Formula  Space group  Case  Method  Result
vanadium tungsten nitride (VWN2)  Pmm2, orthorhombic  -  r²SCAN  longest center-to-vertex distance in the V coordination polyhedron 2.117 Å
niobium vanadium oxide (Nb3VO8)  Cmmm, orthorhombic  -  r²SCAN  longest center-to-vertex distance in the V coordination polyhedron 2.071 Å
Pb2TiVS6  Pmm2  -  LDA  longest center-to-vertex distance in the V coordination polyhedron 2.055 Å
Zr2V3W4Mo intermetallic  Cmm2, orthorhombic  uniaxial strain ε = +1% along [010]  r²SCAN  longest center-to-vertex distance in the V coordination polyhedron 3.139 Å; ⟨ε⊥⟩ -0.309 %